DFT results

compound; space group; system; method; remark; surface energy per unit area [J/m²]
NiAl5; P4/mmm; (110) surface, 3.9 Å film; GGA-PBEsol; -; 1.4
BaYAgSe3(1 1 0) surface; Cmcm; 8.1 Å thick; GGA-PBEsol; -; 0.6
indium antimonide-IV(1 1 0) surface; Cmcm; 13.0 Å thick; r2SCAN+rVV10; doubtful: it includes the strain energy of another functional's geometry; 0.8
ScTiCo2(1 1 0) surface; P4/mmm; 4.2 Å thick; rMS-RPBEl; doubtful: it includes the strain energy of another functional's geometry; 1.9
Sc2Cu2In(1 0 0) surface; P4/mbm; 14.3 Å thick; BEEF-vdW; doubtful: it includes the strain energy of another functional's geometry; 1.4
TiAu2Zn2(0 0 1) surface; Cmcm; 8.6 Å thick; BEEF-vdW; -; 1.1
HgGeS(11-20) surface; P3m1; 5.3 Å thick; PET-OMat-S (machine-learned potential); -; 0.2
SrMg6La5(0 0 1) surface; Immm; 8.4 Å thick; r2SCAN+SOC; doubtful: it includes the strain energy of another functional's geometry; 0.8